Simulation summary

crystal & symmetry & case & functional & result \\
\hline
Ba10SrLa & I4/mmm & - & DFT (PBEsol) & density of states within about 0.4 eV of the Fermi energy 1.483 states/eV per atom \\
orthorhombic Au1 Cu4 Sn3 & Pmm2 & - & MS-B86bl & density of states within about 0.4 eV of the Fermi energy 0.390 states/eV per atom \\
tetragonal Fe2 Si1 Sn3 & I4mm & - & r2SCAN meta-GGA & density of states within about 0.4 eV of the Fermi energy 0.374 states/eV per atom; spin polarization P close to the Fermi level -7.86 %; largest normal-mode wavenumber at the simulation cell's Brillouin-zone center 274.7 1/cm; largest local spin magnetic moment μ_spin 2.228 Bohr magnetons; ΔE_mix vs. P4/mmm FeSi2 and P4/mmm FeSn2 116.1 meV/atom \\
Co4NiPtGa6 & I4/mmm & at 5 GPa & HISS & density of states within about 0.4 eV of the Fermi energy 0.174 states/eV per atom \\
tetragonal Ni1 Pt1 Si1 & P4/nmm & - & r2SCAN meta-GGA & density of states within about 0.4 eV of the Fermi energy 0.152 states/eV per atom \\
tetragonal Cd4 Ge3 Si1 Sr4 & I4mm & on the lattice of Ca4Cd4SiGe3 & r2SCAN+SOC & density of states within about 0.4 eV of the Fermi energy 0.196 states/eV per atom \\
Hf2CrIn & Cmmm & - & MS0 & density of states within about 0.4 eV of the Fermi energy 0.615 states/eV per atom \\
tetragonal Fe1 P2 Rh1 Sr1 & I-4m2 & - & HSE06 hybrid DFT & density of states within about 0.4 eV of the Fermi energy 0.270 states/eV per atom; largest normal-mode wavenumber at the simulation cell's Brillouin-zone center 445.5 1/cm \\
trigonal Al1 Fe9 Zn2 & P-3m1 & - & HSE06 hybrid DFT & density of states within about 0.4 eV of the Fermi energy 0.467 states/eV per atom; spin polarization P close to the Fermi level -44.97 %; largest local spin magnetic moment μ_spin 3.102 Bohr magnetons; ΔE_mix vs. Pm-3m Fe3Zn and Pm-3m Fe3Al 3.488 meV/atom \\
orthorhombic Al2 Ga2 P7 Sb3 & Imm2 & - & r2SCAN meta-GGA & density of states within about 0.4 eV of the Fermi energy 0.242 states/eV per atom \\
Nb2Cu3Ag & P-6m2 & - & BLYP & density of states within about 0.4 eV of the Fermi energy 0.408 states/eV per atom \\
ZrTi3N2 & Imma & - & r2SCAN meta-GGA & density of states within about 0.4 eV of the Fermi energy 0.487 states/eV per atom \\
Nb4Rh4Sn3Sb & P-43m & - & DFT-LDA & density of states within about 0.4 eV of the Fermi energy 0.882 states/eV per atom \\
AuNa3 & I4/mmm & - & HSE06 hybrid DFT & density of states within about 0.4 eV of the Fermi energy 0.266 states/eV per atom \\
tetragonal Co4 Mo1 Ti6 W1 & I4/mmm & - & HSE06 hybrid DFT & density of states within about 0.4 eV of the Fermi energy 0.569 states/eV per atom; ΔE_mix vs. P4/mmm Ti3WCo2 and P4/mmm Ti3MoCo2 1.060 meV/atom \\
Ta2NbCN2 & Pm & - & HSE06 hybrid DFT & density of states within about 0.4 eV of the Fermi energy 0.178 states/eV per atom \\